First-principles data

Q: What does ωB97M-V/C-PCM//B3LYP-D4 give for the cleavage of the Si–Ge bond by HF in water for the SiH(GeH3)(SiH3)-GeH3 cluster model of SiGe (3 additional explicit H₂O, etchant at 1 mol L⁻¹, associative reaction path) (remark: this method missed its lab check)?
A: The Gibbs energy of the reactant complex relative to the separated reactants (25 °C) is 44.6 kJ/mol, the Gibbs energy of the first intermediate relative to the separated reactants (adduct, 25 °C) is 98.0 kJ/mol, the Gibbs energy of the second transition state relative to the separated reactants (Si-Ge breaks, 25 °C) is 119.5 kJ/mol, the Gibbs energy of the second intermediate relative to the separated reactants (with the bond broken and a new group on the center, 25 °C) is 115.2 kJ/mol and the Gibbs energy of the product complex relative to the separated reactants (25 °C) is -17.0 kJ/mol.

Q: What does DLPNO-CCSD(T)/CBS//B3LYP-D4 plus ωB97M-V/SMD solvation give for Si(OSiH3)3–CH3 + OH⁻(aq) (Si–C cleavage, low-k SiCOH cluster model) (3 additional explicit H₂O, etchant at 1 mol L⁻¹, associative reaction path) (remark: this method missed its lab check)?
A: The Gibbs energy of the reactant complex relative to the separated reactants (25 °C) is 41.7 kJ/mol, the Gibbs energy of the first transition state relative to the separated reactants (Si-O forms, 25 °C) is 68.0 kJ/mol, the Gibbs energy of the intermediate relative to the separated reactants (adduct, 25 °C) is 25.6 kJ/mol, the Gibbs energy of the second transition state relative to the separated reactants (Si-C breaks and H transfer, 25 °C) is 139.7 kJ/mol and the Gibbs energy of the product complex relative to the separated reactants (25 °C) is -106.7 kJ/mol.

Q: What does ωB97M-V/C-PCM//B3LYP-D4 give for aqueous Si–Si bond cleavage in SiH(SiH3)(OH)-SiH3 (a cluster model of silicon) by H2O with the assistance of H3PO4 (3 additional explicit H₂O, etchant at 1 mol L⁻¹, associative reaction path) (remark: this method missed its lab check)?
A: The Gibbs energy of the reactant complex relative to the separated reactants (25 °C) is 15.8 kJ/mol, the Gibbs energy of the first transition state relative to the separated reactants (Si-O forms and H transfer, 25 °C) is 98.1 kJ/mol, the Gibbs energy of the intermediate relative to the separated reactants (adduct, 25 °C) is 97.5 kJ/mol, the Gibbs energy of the second transition state relative to the separated reactants (Si-Si breaks and 2 H transfers, 25 °C) is 108.8 kJ/mol and the Gibbs energy of the product complex relative to the separated reactants (25 °C) is -66.5 kJ/mol.

Q: What does DLPNO-CCSD(T)/CBS//B3LYP-D4 plus ωB97M-V/SMD solvation give for the aqueous cleavage of the Si-Si bond of SiH2(SiH3)-SiH3 (a cluster model of silicon) by water (helped by F⁻) (3 further explicit waters, etchant at 1 mol/L, direct path with no adduct) (remark: this method missed its lab check)?
A: The Gibbs energy of the reactant complex relative to the separated reactants (25 °C) is 32.0 kJ/mol, the Gibbs energy of the intermediate relative to the separated reactants (with the bond broken and a new group on the center, 25 °C) is 109.6 kJ/mol, the Gibbs energy of the second transition state relative to the separated reactants (H transfer, 25 °C) is 110.8 kJ/mol and the Gibbs energy of the product complex relative to the separated reactants (25 °C) is -31.5 kJ/mol.

Q: What does ωB97M-V/SMD//B3LYP-D4 give for the oxidative attack of H2O2 on the Ge–Si bond of the Ge(GeH3)2(OH)–SiH3 cluster model of SiGe in water (microsolvated by 3 additional H2O, c(etchant) = 1 mol/L, oxidation in multiple steps) (remark: this method missed its lab check)?
A: The Gibbs energy of the reactant complex relative to the separated reactants (25 °C) is 21.1 kJ/mol, the Gibbs energy of the first transition state relative to the separated reactants (Si-O forms and 2 H transfers, 25 °C) is 83.1 kJ/mol, the Gibbs energy of the intermediate relative to the separated reactants (with the bond whole, 25 °C) is 50.8 kJ/mol, the Gibbs energy of the second transition state relative to the separated reactants (Ge-O forms, Ge-Si breaks, O-O breaks and 2 H transfers, 25 °C) is 95.6 kJ/mol and the Gibbs energy of the product complex relative to the separated reactants (25 °C) is -428.7 kJ/mol.

Q: What does ωB97M-V/C-PCM//B3LYP-D4 give for the solution-phase Si-Si bond oxidation of Si(SiH3)(OH)F-SiH3 (Si cluster model, oxidizer: H2O2, solvent: water) (microsolvated by 3 additional H2O, c(etchant) = 1 mol/L, oxidation in multiple steps) (remark: this method missed its lab check)?
A: The Gibbs energy of the reactant complex relative to the separated reactants (25 °C) is 22.8 kJ/mol, the Gibbs energy of the intermediate relative to the separated reactants (adduct, 25 °C) is 56.9 kJ/mol, the Gibbs energy of the second transition state relative to the separated reactants (Si-O forms, Si-Si breaks, O-O breaks and H transfer, 25 °C) is 91.3 kJ/mol and the Gibbs energy of the product complex relative to the separated reactants (25 °C) is -533.3 kJ/mol.

Q: What does LC-ωPBE-D3(BJ)/SMD//B3LYP-D4 give for the aqueous cleavage of the Si-H bond of SiH2(GeH3)-H (a cluster model of SiGe) by F⁻ (3 further explicit waters, etchant at 1 mol/L, associative path) (remark: this method missed its lab check)?
A: The Gibbs energy of the reactant complex relative to the separated reactants (25 °C) is 34.6 kJ/mol, the Gibbs energy of the first transition state relative to the separated reactants (Si-F forms, 25 °C) is 63.8 kJ/mol, the Gibbs energy of the intermediate relative to the separated reactants (adduct, 25 °C) is 57.9 kJ/mol, the Gibbs energy of the second transition state relative to the separated reactants (Si-H breaks and H transfer, 25 °C) is 120.2 kJ/mol and the Gibbs energy of the product complex relative to the separated reactants (25 °C) is -5.4 kJ/mol.

Task: estimate the DLPNO-CCSD(T)/CBS//B3LYP-D4 plus ωB97M-V/SMD solvation result for the aqueous cleavage of the In-As bond of In(OH)2(H2O)-AsH2 (a cluster model of InAs) by acid hydrolysis with H3O⁺ (3 further explicit waters, etchant at 1 mol/L, hydrolysis) (remark: this method missed its lab check; includes the metal's uptake of water; the metal may hold too few waters).
Answer: Gibbs energy of the reactant complex relative to the separated reactants (25 °C) -34.2 kJ/mol, Gibbs energy of the first transition state relative to the separated reactants (3 H transfers, 25 °C) 75.8 kJ/mol, Gibbs energy of the intermediate relative to the separated reactants (with the bond whole and no new group other than water on the metal, 25 °C) 16.6 kJ/mol, Gibbs energy of the second transition state relative to the separated reactants (In-As breaks, 25 °C) 28.9 kJ/mol and Gibbs energy of the product complex relative to the separated reactants (25 °C) 18.4 kJ/mol

Task: estimate the r2SCAN-D4/SMD//B3LYP-D4 result for the GeF3-SiH3 + HO2⁻ reaction in aqueous solution (Ge–Si bond oxidation, SiGe cluster model) (microsolvated by 3 additional H2O, c(etchant) = 1 mol/L, oxidation in multiple steps) (remark: this method missed its lab check).
Answer: Gibbs energy of the reactant complex relative to the separated reactants (25 °C) 22.7 kJ/mol, Gibbs energy of the intermediate relative to the separated reactants (with the bond broken and nothing in its place, 25 °C) -127.7 kJ/mol, Gibbs energy of the second transition state relative to the separated reactants (Ge-O forms and O-O breaks, 25 °C) -105.0 kJ/mol and Gibbs energy of the product complex relative to the separated reactants (25 °C) -517.4 kJ/mol

Task: estimate the ωB97M-V/C-PCM//B3LYP-D4 result for the aqueous oxidation of the Si-H bond of Si(OSiH3)(SiH3)(OH)-H (a cluster model of silicon with oxygen) by peracetic acid (microsolvated by 3 additional H2O, c(etchant) = 1 mol/L, oxidation in multiple steps) (remark: this method missed its lab check).
Answer: Gibbs energy of the reactant complex relative to the separated reactants (25 °C) 22.1 kJ/mol, Gibbs energy of the first transition state relative to the separated reactants (Si-O forms and 2 H transfers, 25 °C) 76.6 kJ/mol, Gibbs energy of the intermediate relative to the separated reactants (adduct, 25 °C) 68.5 kJ/mol, Gibbs energy of the second transition state relative to the separated reactants (H-O forms, Si-H breaks, O-O breaks and H transfer, 25 °C) 101.0 kJ/mol and Gibbs energy of the product complex relative to the separated reactants (25 °C) -430.8 kJ/mol

Q: What does r2SCAN-D4/SMD//B3LYP-D4 give for the cleavage of the Al-O bond in Al(OH)2(H2O)-OSi(OH)3 (a model cluster for Al silicate) by aqueous HF (microsolvated by 3 extra waters, 1 mol/L etchant, metal binds the entering ligand first) (remark: this method missed its lab check; includes the metal's uptake of water; the metal may hold too few waters; forms with a further bridge, which can be much lower, were left out)?
A: The Gibbs energy of the reactant complex relative to the separated reactants (25 °C) is -21.3 kJ/mol, the Gibbs energy of the first transition state relative to the separated reactants (Al-F forms and H transfer, 25 °C) is 4.5 kJ/mol, the Gibbs energy of the first intermediate relative to the separated reactants (with the bond whole and a new group other than water on the metal, 25 °C) is -54.1 kJ/mol, the Gibbs energy of the second transition state relative to the separated reactants (H transfer, 25 °C) is -29.5 kJ/mol, the Gibbs energy of the second intermediate relative to the separated reactants (with the bond whole and a new group other than water on the metal, 25 °C) is -33.0 kJ/mol and the Gibbs energy of the third transition state relative to the separated reactants (Al-O breaks, 25 °C) is -11.6 kJ/mol.

Q: What does LC-ωPBE-D3(BJ)/SMD//B3LYP-D4 give for the rupture of the Si–N linkage of SiF3–NH2 (a molecular model of silicon nitride) on reaction with the F⁻ ion in water (3 additional explicit H₂O, etchant at 1 mol L⁻¹, associative reaction path) (remark: this method missed its lab check)?
A: The Gibbs energy of the reactant complex relative to the separated reactants (25 °C) is 43.7 kJ/mol, the Gibbs energy of the first intermediate relative to the separated reactants (adduct, 25 °C) is -21.6 kJ/mol, the Gibbs energy of the second transition state relative to the separated reactants (Si-O forms, 25 °C) is 20.8 kJ/mol, the Gibbs energy of the second intermediate relative to the separated reactants (adduct, 25 °C) is 16.1 kJ/mol, the Gibbs energy of the third intermediate relative to the separated reactants (adduct, 25 °C) is -69.3 kJ/mol and the Gibbs energy of the fourth transition state relative to the separated reactants (Si-N breaks, 25 °C) is -25.1 kJ/mol.

Q: What does LC-ωPBE-D3(BJ)/SMD//B3LYP-D4 give for the aqueous cleavage of the Ge-H bond of GeH(GeH3)2-H (a cluster model of germanium) by F⁻ with NH4⁺ (3 further explicit waters, etchant at 1 mol/L, its parts already together, direct path with no adduct) (remark: this method missed its lab check)?
A: The Gibbs energy of the reactant complex relative to the separated reactants (25 °C) is 23.8 kJ/mol, the Gibbs energy of the transition state relative to the separated reactants (Ge-F forms, Ge-H breaks and H transfer, 25 °C) is 152.0 kJ/mol and the Gibbs energy of the product complex relative to the separated reactants (25 °C) is 50.4 kJ/mol.

Task: estimate the ωB97M-V/SMD//B3LYP-D4 result for Si–O bond cleavage in Si(OH)3-OSi(OH)3 (a cluster model of SiO2) by H2PO4⁻ in aqueous solution (3 additional explicit H₂O, etchant at 1 mol L⁻¹, associative reaction path) (remark: this method missed its lab check).
Answer: Gibbs energy of the reactant complex relative to the separated reactants (25 °C) -10.4 kJ/mol, Gibbs energy of the first transition state relative to the separated reactants (Si-O forms, 25 °C) 41.0 kJ/mol, Gibbs energy of the intermediate relative to the separated reactants (adduct, 25 °C) 31.9 kJ/mol, Gibbs energy of the second transition state relative to the separated reactants (Si-O breaks and H transfer, 25 °C) 55.5 kJ/mol and Gibbs energy of the product complex relative to the separated reactants (25 °C) -2.1 kJ/mol

Task: estimate the r2SCAN-D4/SMD//B3LYP-D4 result for the aqueous cleavage of the Si-Cl bond of Si(OSiH3)3-Cl (a cluster model of SiO2 with leftover Cl) by water (helped by HF) (3 additional explicit H₂O, etchant at 1 mol L⁻¹, associative reaction path) (remark: this method missed its lab check).
Answer: Gibbs energy of the reactant complex relative to the separated reactants (25 °C) 31.7 kJ/mol, Gibbs energy of the first transition state relative to the separated reactants (Si-O forms, 25 °C) 56.9 kJ/mol, Gibbs energy of the intermediate relative to the separated reactants (adduct, 25 °C) 47.7 kJ/mol and Gibbs energy of the product complex relative to the separated reactants (25 °C) -12.8 kJ/mol

Q: What does LC-ωPBE-D3(BJ)/SMD//B3LYP-D4 give for Ge–H bond oxidation in GeH(GeH3)F-H (Ge cluster model) by aqueous HO2⁻ (microsolvated by 3 additional H2O, c(etchant) = 1 mol/L, oxidation in multiple steps) (remark: this method missed its lab check)?
A: The Gibbs energy of the reactant complex relative to the separated reactants (25 °C) is 23.5 kJ/mol, the Gibbs energy of the first transition state relative to the separated reactants (Ge-O forms and 2 H transfers, 25 °C) is 29.8 kJ/mol, the Gibbs energy of the intermediate relative to the separated reactants (adduct, 25 °C) is -10.1 kJ/mol, the Gibbs energy of the second transition state relative to the separated reactants (H-O forms, Ge-H breaks and O-O breaks, 25 °C) is 134.9 kJ/mol and the Gibbs energy of the product complex relative to the separated reactants (25 °C) is -386.8 kJ/mol.

Task: estimate the ωB97M-V/C-PCM//B3LYP-D4 result for Ge-Ge bond oxidation by aqueous peracetic acid (Ge cluster model GeH2(OH)-GeH3) (microsolvated by 3 additional H2O, c(etchant) = 1 mol/L, oxidation in multiple steps) (remark: this method missed its lab check).
Answer: Gibbs energy of the reactant complex relative to the separated reactants (25 °C) 26.0 kJ/mol, Gibbs energy of the first transition state relative to the separated reactants (Ge-O forms and 4 H transfers, 25 °C) 92.7 kJ/mol, Gibbs energy of the intermediate relative to the separated reactants (adduct, 25 °C) 17.8 kJ/mol and Gibbs energy of the product complex relative to the separated reactants (25 °C) -354.0 kJ/mol

Q: What does ωB97M-V/C-PCM//B3LYP-D4 give for the wet-etch reaction in which HF2⁻(aq) splits the Si-Cl bond at a residual Cl site of SiO2 represented by the cluster Si(OSiH3)2(OH)-Cl (microsolvated by 3 additional H2O, c(etchant) = 1 mol/L, direct path without an adduct) (remark: this method missed its lab check)?
A: The Gibbs energy of the reactant complex relative to the separated reactants (25 °C) is 19.7 kJ/mol, the Gibbs energy of the transition state relative to the separated reactants (Si-F forms and Si-Cl breaks, 25 °C) is 36.1 kJ/mol and the Gibbs energy of the product complex relative to the separated reactants (25 °C) is -57.0 kJ/mol.

Task: estimate the PBE0-D3(BJ)/SMD//B3LYP-D4 result for the aqueous cleavage of the Si-O bond of Si(OSiH3)F2-OSiH3 (a cluster model of SiO2) by water (helped by F⁻) (3 further explicit waters, etchant at 1 mol/L, associative path) (remark: this method missed its lab check).
Answer: Gibbs energy of the reactant complex relative to the separated reactants (25 °C) 25.0 kJ/mol, Gibbs energy of the first transition state relative to the separated reactants (Si-O forms, 25 °C) 48.2 kJ/mol, Gibbs energy of the first intermediate relative to the separated reactants (adduct, 25 °C) 6.9 kJ/mol, Gibbs energy of the second transition state relative to the separated reactants (H transfer, 25 °C) 25.3 kJ/mol, Gibbs energy of the second intermediate relative to the separated reactants (adduct, 25 °C) 12.1 kJ/mol and Gibbs energy of the third transition state relative to the separated reactants (Si-O breaks and H transfer, 25 °C) 44.2 kJ/mol

Q: What does ωB97M-V/C-PCM//B3LYP-D4 give for F⁻-induced Si–Ge bond scission in the SiGe model cluster SiH3-GeH3 in water (3 additional explicit H₂O, etchant at 1 mol L⁻¹, associative reaction path) (remark: this method missed its lab check)?
A: The Gibbs energy of the reactant complex relative to the separated reactants (25 °C) is 43.9 kJ/mol, the Gibbs energy of the first transition state relative to the separated reactants (Si-F forms, 25 °C) is 46.4 kJ/mol, the Gibbs energy of the first intermediate relative to the separated reactants (adduct, 25 °C) is 35.7 kJ/mol, the Gibbs energy of the second intermediate relative to the separated reactants (with the bond broken and a new group on the center, 25 °C) is 53.4 kJ/mol, the Gibbs energy of the third intermediate relative to the separated reactants (with the bond broken and a new group on the center, 25 °C) is 45.4 kJ/mol and the Gibbs energy of the fourth transition state relative to the separated reactants (H transfer, 25 °C) is 59.9 kJ/mol.

Q: What does LC-ωPBE-D3(BJ)/SMD//B3LYP-D4 give for the aqueous cleavage of the Si-O bond of Si(OH)3-OB(OH)3⁻ (a cluster model of borosilicate glass) by water (3 further explicit waters, in pure water, associative path) (remark: this method missed its lab check)?
A: The Gibbs energy of the reactant complex relative to the separated reactants (25 °C) is -1.9 kJ/mol, the Gibbs energy of the first intermediate relative to the separated reactants (adduct, 25 °C) is 73.8 kJ/mol, the Gibbs energy of the second transition state relative to the separated reactants (2 H transfers, 25 °C) is 99.5 kJ/mol, the Gibbs energy of the second intermediate relative to the separated reactants (adduct, 25 °C) is 50.2 kJ/mol, the Gibbs energy of the third transition state relative to the separated reactants (Si-O breaks, 25 °C) is 54.6 kJ/mol and the Gibbs energy of the product complex relative to the separated reactants (25 °C) is 7.3 kJ/mol.

Q: What does r2SCAN-D4/SMD//B3LYP-D4 give for the aqueous cleavage of the B-N bond of B(OH)2-NHBH2 (a cluster model of boron nitride) by water (extra explicit H2O: 3, medium: pure water, mechanism: associative) (remark: this method missed its lab check)?
A: The Gibbs energy of the reactant complex relative to the separated reactants (25 °C) is 13.5 kJ/mol, the Gibbs energy of the first transition state relative to the separated reactants (B-O forms, 25 °C) is 47.3 kJ/mol, the Gibbs energy of the intermediate relative to the separated reactants (adduct, 25 °C) is 38.4 kJ/mol, the Gibbs energy of the second transition state relative to the separated reactants (B-N breaks and 4 H transfers, 25 °C) is 92.3 kJ/mol and the Gibbs energy of the product complex relative to the separated reactants (25 °C) is -20.7 kJ/mol.

Q: What does ωB97M-V/C-PCM//B3LYP-D4 give for the breaking of the silicon–silicon bond in SiH(GeH3)(SiH3)-SiH3 (a molecular model of SiGe) by the OH⁻ ion in water (3 additional explicit H₂O, etchant at 1 mol L⁻¹, associative reaction path) (remark: this method missed its lab check)?
A: The Gibbs energy of the reactant complex relative to the separated reactants (25 °C) is 45.2 kJ/mol, the Gibbs energy of the first transition state relative to the separated reactants (Si-O forms, 25 °C) is 42.5 kJ/mol, the Gibbs energy of the first intermediate relative to the separated reactants (adduct, 25 °C) is 12.8 kJ/mol, the Gibbs energy of the second transition state relative to the separated reactants (Si-Si breaks, 25 °C) is 51.0 kJ/mol, the Gibbs energy of the second intermediate relative to the separated reactants (with the bond broken and a new group on the center, 25 °C) is 40.8 kJ/mol and the Gibbs energy of the product complex relative to the separated reactants (25 °C) is -56.2 kJ/mol.

Q: What does ωB97M-V/SMD//B3LYP-D4 give for the aqueous cleavage of the Si-O bond of Si(OH)3-OSiH3 (a cluster model of SiO2) by HF (1 further explicit water, etchant at 1 mol/L, associative path) (remark: this method missed its lab check)?
A: The Gibbs energy of the reactant complex relative to the separated reactants (25 °C) is 20.1 kJ/mol, the Gibbs energy of the first transition state relative to the separated reactants (Si-F forms and 2 H transfers, 25 °C) is 73.0 kJ/mol, the Gibbs energy of the first intermediate relative to the separated reactants (adduct, 25 °C) is 21.5 kJ/mol, the Gibbs energy of the second transition state relative to the separated reactants (2 H transfers, 25 °C) is 65.5 kJ/mol, the Gibbs energy of the second intermediate relative to the separated reactants (adduct, 25 °C) is 37.4 kJ/mol and the Gibbs energy of the product complex relative to the separated reactants (25 °C) is 8.5 kJ/mol.